DFT-HSE06 predicts that a Ga dangling bond (two As and one O neighbours) near the interface of Al2O3 on Ga-terminated GaAs(001) (0.8 Å into the GaAs from interface 1, the upper cation-terminated (001) face of GaAs against Al2O3, total charge -1, reaction: Ga-H + H in a bond of the channel → bare Ga + H2) (remark: one path at one site in one model; the H2 is bound to the site; an end point may not be fully relaxed; not checked against measurements) has an energy of the transition state relative to the neutral dangling bond alone, H2 in the gas and an electron at the conduction edge of GaAs of 0.49 eV and an energy of the final state relative to the neutral dangling bond alone, H2 in the gas and an electron at the conduction edge of GaAs of 0.37 eV.